DFT results

Formula; Case; Theory; Remark; Result
gas-phase reaction CH3C(O)OH + Si(CH3)(OSiH3)3 → CH4 + Si(OSiH3)3(OC(O)(CH3)); "second reactant: a molecular model of a methyl; surface modeled: a low-k organosilicate"; ωB97M-V//ωB97X-D3(BJ); not checked against measurements; "ΔrH(298 K) -108.3 kJ mol⁻¹; reaction free energy ΔG at 100 °C and 1 bar -94.0 kJ mol⁻¹; reaction free energy ΔG at 200 °C and 1 bar -89.9 kJ mol⁻¹; reaction free energy ΔG at 300 °C and 1 bar -85.9 kJ mol⁻¹; reaction free energy ΔG at 400 °C and 1 bar -81.7 kJ mol⁻¹"
clean TiN(100) with adsorbed XeF2; coverage 0.86 per nm², reacted: split into Xe (on Ti) and 2 × F (on Ti), 2 Xe-F bonds opened; r2SCAN+rVV10; -; "shortest Xe_ads–Ti_surf bond distance 3.26 angstrom; shortest F_ads–Ti_surf bond distance 1.81 angstrom"
reaction PtBr2(CO)2(g) + e⁻ → PtBr2(CO)⁻(g) + CO⁺(g) + e⁻; -; B2GP-PLYP-D3(BJ)//ωB97X-D3(BJ); not checked against measurements; thermodynamic threshold energy at 0 K 12.64 eV
gaseous MoCpF; name: (cyclopentadienyl)fluoromolybdenum; B2GP-PLYP-D3(BJ)//ωB97X-D3(BJ); not checked against measurements; "vertical IP 6.80 eV; adiabatic ionization energy (AIE) 6.66 eV"
β-Si3N4(0001) with surface group densities of 6.0 nm⁻² for NH2 and 6.0 nm⁻² for NH; etch step (*N)2(*NH)SiH + HF(g) + H2O(g) → (*N)2SiHF···*NH2 + H2O(g) (HF adding across the Si-N back bond (to *NH), with H2O as the proton's relay), simulation cell of 1.50 nm²; rev-vdW-DF2//r2SCAN+rVV10; r2SCAN+rVV10 missed its lab check on barriers; "activation barrier relative to the adsorbed reactants 0.77 eV; saddle-point energy relative to the separated-reactant asymptote -0.30 eV; E(TS) − E(adsorbed products) 0.34 eV; effective barrier (largest energy rise from an earlier to a later state along the pathway, including desorption) 1.04 eV"
transformation of Zr(OH)3(OZr(OH)3) into Zr(OH)3(NH2) and Zr(OH)4 by reaction with NH3 under aqueous conditions; undissociated species, c = 1 mol/L, pure H2O as implicit solvent only; ωB97M-V/SMD//B3LYP-D4; checked against only a few measurements; "free-energy change ΔG from reactants to products at 25 °C 69.9 kJ mol⁻¹; ΔE_rxn (electronic) 77.8 kJ mol⁻¹"
gas-phase ion-pair formation e⁻ + W(vinyl)F5 → W(vinyl)F4⁺ + F⁻ + e⁻; -; PBE0-D3(BJ)//ωB97X-D3(BJ); not checked against measurements; thermodynamic threshold energy at 0 K 9.08 eV
ZrO2 (polar orthorhombic Pca2₁) doped with Mg on 3.12% of the cation sublattice and charge-balanced by vacancies on 1.56% of O sites; epitaxial constraint: polar phase (111), biaxial strain +1%, orientation of lowest energy for this phase, 1 SQS, Zr31MgO63; r2SCAN+rVV10; -; "volume per cation 34.30 Å3; mean biaxial stress (tension positive) 3.5 GPa"